1. reaction WO(Cp)* → WO* + (Cp)* on W(110): rev-vdW-DF2 length of the breaking W-C bond in the transition state 2.71 angstrom, imaginary frequency of the transition state (magnitude, rigid slab) 26 cm-1, Q_ads^TS (Bader, net) -1.96 e, ZPE difference between transition state and initial state -0.14 eV